Computed values

Rh6BSn4 in P6_3/mmc, neutral missing rhodium atom (VRh), 44-atom cell, μi = μi(pure element) by HSE06 (remark: doubtful: it includes the strain energy of another functional's geometry) → E_form 1.83 eV
Ge3Si2 in I4_1/amd, neutral silicon-on-germanium antisite (SiGe) (next to 4 Ge), germanium-rich, 30 atoms/cell by PBEsol → E_form 0.00 eV
H2CuFe2As2O10 in P-1, neutral missing oxygen atom (VO) (next to 1 H), 34-atom cell, μi = μi(pure element) by r2SCAN+rVV10 (remark: not the ground state; doubtful: it includes the strain energy of another functional's geometry) → E_form 3.73 eV
K3CrH6 in Fm-3m, neutral K vacancy (6-fold site), 40-atom cell, from the pure elements by r2SCAN → E_form 2.76 eV
Ba3Nb2S7 in I4/mmm, neutral missing sulfur atom (VS) (site 1 of 3), 24-atom cell, μi = μi(pure element) by r2SCAN+SOC (remark: doubtful: it includes the strain energy of another functional's geometry) → E_form 2.82 eV
Si9C in I-4, neutral fluorine in an interstitial position (F_i), silicon-rich, 30 atoms/cell by LDA (remark: doubtful: it includes the strain energy of another functional's geometry) → E_form -2.16 eV
Sr3Si5 in P31m, neutral missing silicon atom (VSi) (8-fold site), silicon-rich, 48 atoms/cell by r2SCAN+SOC → E_form 0.73 eV
Hf3Mo2Pd in Cmmm, neutral missing hafnium atom (VHf) (14-fold site), 24-atom cell, μi = μi(pure element) by PBEsol → E_form 4.39 eV
TiCo8 in I4/mmm, neutral titanium-on-cobalt antisite (TiCo) (next to 10 Co and 2 Ti), titanium-rich, 27 atoms/cell by SOGGA (remark: doubtful: it includes the strain energy of another functional's geometry) → E_form -0.89 eV
Pd5AuCu2 in I4/mmm, neutral missing gold atom (VAu), 32-atom cell, μi = μi(pure element) by PET-OMat-S (machine-learned potential) → E_form 1.39 eV
Bi3TeS2 in P-3m1, neutral missing sulfur atom (VS) (6-fold site), 48-atom cell, μi = μi(pure element) by rVV10 → E_form 2.22 eV
Ca2Au3Zn6 in P31m, neutral missing zinc atom (VZn) (7-fold site), 33-atom cell, μi = μi(pure element) by r2SCAN → E_form 1.10 eV
Sc3Ir2CoSn3 in P-62m, neutral tin-on-iridium antisite (SnIr), 27-atom cell, μi = μi(pure element) by PBEsol → E_form 0.99 eV
GaAlSeS in P-3m1, neutral gallium-on-aluminum antisite (GaAl), 32-atom cell, μi = μi(pure element) by LDA → E_form 0.31 eV
VPd3Au12 in P4/mmm, neutral vanadium-on-gold antisite (site 2 of 5), 32-atom cell, μi = μi(pure element) by r2SCAN+D3(BJ) (remark: doubtful: it includes the strain energy of another functional's geometry) → E_form -0.38 eV
Pb4SSeTe2 in Pm, neutral missing lead atom (VPb) (next to 1 S), 32-atom cell, μi = μi(pure element) by LDA (remark: doubtful: it includes the strain energy of another functional's geometry) → E_form 1.83 eV
SnB2TiO6 in R-3, neutral missing boron atom (VB), 40-atom cell, μi = μi(pure element) by BLYP (remark: doubtful: it includes the strain energy of another functional's geometry) → E_form 6.62 eV
Zr5Ti3N8 in P2/m, neutral Ti vacancy (site 3 of 3), 32-atom cell, from the pure elements by PBEsol → E_form 3.93 eV
In2GaAl3Sb6 in Pmm2, neutral missing indium atom (VIn), 48-atom cell, μi = μi(pure element) by r2SCAN+rVV10 (remark: doubtful) → E_form 2.50 eV
Ca4Pt3 in R-3m, neutral missing platinum atom (VPt) (site 2 of 2), platinum-rich, 28 atoms/cell by r2SCAN → E_form 2.23 eV
SrRhGeSi2 in I4mm, neutral missing strontium atom (VSr), 25-atom cell, μi = μi(pure element) by HSE06 (remark: doubtful: it includes the strain energy of another functional's geometry) → E_form 3.75 eV
TiTaIr2Co4 in Pmm2, neutral cobalt-on-titanium antisite (CoTi), 32-atom cell, μi = μi(pure element) by PBEsol → E_form 2.79 eV
La3Y2LuO9 in P3m1, neutral missing oxygen atom (VO) (next to 6 La), 45-atom cell, μi = μi(pure element) by HSE06 (remark: doubtful: it includes the strain energy of another functional's geometry) → E_form 6.42 eV
Ga7P4As2Sb in Cm, neutral missing gallium atom (VGa) (site 2 of 7), 42-atom cell, μi = μi(pure element) by r2SCAN+rVV10 (remark: doubtful: it includes the strain energy of another functional's geometry) → E_form 4.06 eV